DFT results

Formula	Case	Theory	Remark	Result
added oxygen atom in amorphous Hf41Si11N48	single cell, most stable site, neighbours Hf 2.13, 2.18, 2.21, 2.34, 2.35 Å, no ZPE	PBEsol on rescaled r2SCAN geometries	not checked against measurements; a learned potential made the glass	incorporation energy per atom at the most stable site (triplet O2 gas reference) -4.17 eV
an extra O atom in amorphous Mo36Si18N46	in one cell, at the most stable site, with nearby atoms Si 1.67, Mo 2.14, Mo 2.16, Mo 2.46 Å away, without zero-point energy	DFT (r2SCAN)	not checked against measurements; a most stable site has a host atom moved to another place, and a lower one may have been missed; a learned potential made the glass	incorporation energy per atom at the most stable site (triplet O2 gas reference) -3.58 eV
added fluorine atom in amorphous Ru70Ta30	averaged over supercells, no ZPE correction	PBEsol on rescaled r2SCAN geometries	not checked against measurements; the glass itself settled at a site, which makes this unsure; a most stable site has a host atom moved to another place, and a lower one may have been missed; a learned potential made the glass	solution energy per atom at the energetically most favourable site, relative to F2(g) -1.66 eV
added sulfur atom in amorphous Ta2N	in one cell, at the most stable site, with nearby atoms Ta 2.38, Ta 2.39, Ta 2.41, Ta 2.47, Ta 2.53, Ta 2.62, Ta 2.93 Å away, without zero-point energy	RPBE on rescaled r2SCAN geometries	not checked against measurements; a most stable site has a host atom moved to another place, and a lower one may have been missed; a learned potential made the glass	incorporation energy per atom at the most stable site (triplet S2 gas reference) -1.88 eV
added nitrogen atom in amorphous Ta50Si20N30	not ZPE-corrected, lowest-energy site of one cell, surrounding Ta atoms at 1.95, 2.08, 2.16 and 2.17 Å	DFT (r2SCAN)	not checked against measurements; the glass itself settled at a site, which makes this unsure; a learned potential made the glass	solution energy per atom at the energetically most favourable site, relative to N2(g) -1.70 eV
an extra B atom in amorphous Ta36Si14N50	in one cell, at the most stable site, with nearby atoms Si 2.05, Si 2.15, Ta 2.29, Ta 2.44, Ta 2.59, Ta 2.63, Ta 2.69, Ta 2.92 Å away, without zero-point energy	DFT (r2SCAN)	not checked against measurements; a learned potential made the glass	minimum solution energy over sites, per atom, relative to α-rhombohedral B -0.12 eV
added sulfur atom in amorphous Ti35Al15N50	in one cell, at the most stable site, with nearby atoms Al 2.33, Ti 2.46, Ti 2.50, Ti 2.55, Ti 2.57, Ti 2.69 Å away, without zero-point energy	RPBE on rescaled r2SCAN geometries	not checked against measurements; a most stable site has a host atom moved to another place, and a lower one may have been missed; a learned potential made the glass	incorporation energy per atom at the most stable site (triplet S2 gas reference) -1.52 eV
added oxygen atom in amorphous Ni50Zr50	not ZPE-corrected, lowest-energy site of one cell, surrounding Zr atoms at 2.09, 2.13, 2.13 and 2.14 Å	RPBE on rescaled r2SCAN geometries	not checked against measurements; a learned potential made the glass	incorporation energy per atom at the most stable site (triplet O2 gas reference) -4.47 eV
added oxygen atom in amorphous Ti42C17N41	single-cell result, most stable binding site, local environment Ti 1.75, Ti 1.94, N 2.55 Å, without zero-point energy	RPBE on rescaled r2SCAN geometries	not checked against measurements; a cell of the glass isn't fully settled; a learned potential made the glass	incorporation energy per atom at the most stable site (triplet O2 gas reference) -3.35 eV
an extra O atom in amorphous Zr41Si11N48	in one cell, at the most stable site, with nearby atoms Zr 2.13, Zr 2.16, Zr 2.18, Zr 2.24 Å away, without zero-point energy	RPBE on rescaled r2SCAN geometries	not checked against measurements; a most stable site has a host atom moved to another place, and a lower one may have been missed; a learned potential made the glass	incorporation energy per atom at the most stable site (triplet O2 gas reference) -4.10 eV